PET-OMat-S (machine-learned potential) gives Tc3Si2Te6 [P-31c, No. 163] a frequency of the lowest Γ-point optical mode (negative values denote imaginary frequencies) of -82.52 cm-1.
DFT-PBEsol predicts that In3N2As [I-4m2, No. 119] has a frequency of the lowest Γ-point optical mode (negative values denote imaginary frequencies) of 57.75 cm-1.
DFT-PBEsol predicts that YInF6 [R-3, No. 148] has a frequency of the lowest Γ-point optical mode (negative values denote imaginary frequencies) of 40.85 cm-1.
DFT-PBEsol predicts that BaCdSb2 [P4/nmm] has a frequency of the lowest Γ-point optical mode (negative values denote imaginary frequencies) of -98.87 cm-1.
PET-MAD-S 1.6 (machine-learned potential) gives SrGeH6 [R-3m] a frequency of the lowest Γ-point optical mode (negative values denote imaginary frequencies) of -241.4 cm-1.
DFT (r2SCAN) predicts that Ba4Au2AsP [P2/m, No. 10] has a frequency of the lowest Γ-point optical mode (negative values denote imaginary frequencies) of 28.35 cm-1.
DFT-PBEsol predicts that CdGaPSe [R3m, No. 160] has a frequency of the lowest Γ-point optical mode (negative values denote imaginary frequencies) of 48.50 cm-1.
rVV10 predicts that TaSnS2Se2 [P-3m1, No. 164] has a frequency of the lowest Γ-point optical mode (negative values denote imaginary frequencies) of 27.48 cm-1.
DFT (r2SCAN) gives NbZn2Co [P4/mmm, No. 123] a frequency of the lowest Γ-point optical mode (negative values denote imaginary frequencies) of 108.7 cm-1.
PET-OMat-S (machine-learned potential) gives PdTe [Fm-3m] (+0.5% biaxial strain in the (001) plane) a frequency of the lowest Γ-point optical mode (negative values denote imaginary frequencies) of 121.5 cm-1.
MACE-MPA-0 (machine-learned potential) predicts that In2GaBAs4 [I-42m, No. 121] has a frequency of the lowest Γ-point optical mode (negative values denote imaginary frequencies) of 70.36 cm-1.
MACE-MPA-0 (machine-learned potential) gives Mg6Ni8ZnCd [Cmmm, No. 65] (remark: doubtful: it relaxed to a cell whose proportions differ from the given one's by over 8%) a frequency of the lowest Γ-point optical mode (negative values denote imaginary frequencies) of 58.34 cm-1.
DFT (r2SCAN) gives Al3N2As [I-4m2] (+1.5% biaxial strain in the (001) plane) a frequency of the lowest Γ-point optical mode (negative values denote imaginary frequencies) of 151.7 cm-1.
PET-OMAD-S+D3(BJ) (machine-learned potential) gives carbon dioxide [R-3c, No. 167] a frequency of the lowest Γ-point optical mode (negative values denote imaginary frequencies) of 10.62 cm-1.
DFT (LDA) predicts that FePt2Ga [P4/mmm, No. 123] has a frequency of the lowest Γ-point optical mode (negative values denote imaginary frequencies) of 51.67 cm-1.
SevenNet-l3i5 (machine-learned potential) predicts that Pd2GeSi [Pmma, No. 51] has a frequency of the lowest Γ-point optical mode (negative values denote imaginary frequencies) of -37.88 cm-1.